First-principles data

## WTeSe [C2/m], at 300 K
r²SCAN+rVV10 results
median speed (heat carriers along the best direction): 2.2 km/s
median lifetime (heat carriers along the best direction): 21 ps

## AgIrCl₆ [C2, #5], temperature: 300 K
r²SCAN+rVV10 results
median speed (heat carriers along the best direction): 1.2 km/s
median lifetime (heat carriers along the best direction): 7.5 ps

## ZrSi₂ [Cmcm, #63], temperature: 300 K
r2SCAN results
median speed (heat carriers along the best direction): 2.8 km/s
median lifetime (heat carriers along the best direction): 9.7 ps

## BaGd₂S₄ [Pnma, #62], temperature: 300 K
r²SCAN+rVV10 results
median speed (heat carriers along the worst direction): 1.5 km/s
median lifetime (heat carriers along the worst direction): 21 ps

## K₂MgSnTe₄ [I-42m, #121], temperature: 300 K
r²SCAN+rVV10 results
median speed (heat carriers along the best direction): 1.2 km/s
median lifetime (heat carriers along the best direction): 9.7 ps

## HgCd4S5 [R3m], at 300 K
r²SCAN+rVV10 results
median speed (heat carriers along the best direction): 1.1 km/s
median lifetime (heat carriers along the best direction): 8.3 ps

## BaRhSbO₆ [P312, #149], temperature: 300 K
r2SCAN results
median speed (heat carriers along the worst direction): 1.7 km/s
median lifetime (heat carriers along the worst direction): 12 ps

## M'-LuTaO₄, temperature: 300 K
r2SCAN results
median speed (heat carriers along the best direction): 1.9 km/s
median lifetime (heat carriers along the best direction): 5.9 ps